{"compound": "ordered Ba₂SeI₀.₅Br₀.₅", "space_group": "P2/m", "method": "r2SCAN+rVV10", "DOS at the Fermi level (SOC included) [per eV per atom]": 0.46}
{"compound": "MgIr₂Al₂", "space_group": "P4/mbm", "method": "DFT-r2SCAN", "DOS at the Fermi level (SOC included) [per eV per atom]": 0.26, "cohesive energy including spin-orbit coupling [eV atom⁻¹]": 5.10}
{"compound": "MgPt₇Ge₂Bi₂", "space_group": "I4/mmm", "method": "DFT-r2SCAN", "DOS at the Fermi level (SOC included) [per eV per atom]": 0.43}
{"compound": "WMo₂Al", "space_group": "P4₂/mmc", "method": "DFT-r2SCAN", "DOS at the Fermi level (SOC included) [per eV per atom]": 0.43}
{"compound": "HfAl2Ge", "space_group": "I4/mmm", "method": "DFT-r2SCAN", "DOS at the Fermi level (SOC included) [per eV per atom]": 0.35}
{"compound": "LaEuAu₂", "space_group": "P2₁/m", "method": "DFT-r2SCAN", "DOS at the Fermi level (SOC included) [per eV per atom]": 0.92}
{"compound": "MoFe₄Ir₁₅", "space_group": "P4/mmm", "method": "DFT-r2SCAN", "DOS at the Fermi level (SOC included) [per eV per atom]": 0.80}
{"compound": "Cr₂FeIr₆", "space_group": "Fmmm", "method": "DFT-r2SCAN", "DOS at the Fermi level (SOC included) [per eV per atom]": 0.76, "cohesive energy including spin-orbit coupling [eV atom⁻¹]": 5.71}
{"compound": "HfVPt₆", "space_group": "P4/mmm", "method": "DFT-r2SCAN", "DOS at the Fermi level (SOC included) [per eV per atom]": 0.48, "cohesive energy including spin-orbit coupling [eV atom⁻¹]": 5.99}
{"compound": "RhPtZn", "space_group": "Pm", "method": "DFT-r2SCAN", "DOS at the Fermi level (SOC included) [per eV per atom]": 0.68, "cohesive energy including spin-orbit coupling [eV atom⁻¹]": 4.29}
{"compound": "La₂Sc₂BiSb", "space_group": "I4mm", "method": "r2SCAN+rVV10", "DOS at the Fermi level (SOC included) [per eV per atom]": 0.65}
{"compound": "Hf₃AgN", "space_group": "Cmcm", "method": "DFT-r2SCAN", "DOS at the Fermi level (SOC included) [per eV per atom]": 0.60}
{"compound": "Sr₂PdCuSb₂", "space_group": "P6̄m2", "method": "r2SCAN+rVV10", "DOS at the Fermi level (SOC included) [per eV per atom]": 0.25}
{"compound": "Ca8Pt2Ag", "space_group": "Cm", "method": "DFT-r2SCAN", "DOS at the Fermi level (SOC included) [per eV per atom]": 0.72}
{"compound": "Ti₄AuC₂", "space_group": "Cmcm", "method": "DFT-r2SCAN", "DOS at the Fermi level (SOC included) [per eV per atom]": 0.50}
{"compound": "Mg₃CuAu₆", "space_group": "P2₁/m", "method": "DFT-r2SCAN", "DOS at the Fermi level (SOC included) [per eV per atom]": 0.27}